BaLu2F8 (C2/m) by r2SCAN => mean Bader charge (Ba) 1.75 e, mean Bader charge (Lu) 2.38 e, mean Bader charge (F) -0.81 e
Mg2Ag7In2 (Imm2) by r2SCAN => states at the Fermi level per eV per atom of its element (Ag 4d) 0.038, states at the Fermi level per eV per atom of its element (In 5s) 0.075, states at the Fermi level per eV per atom of its element (In 5p) 0.65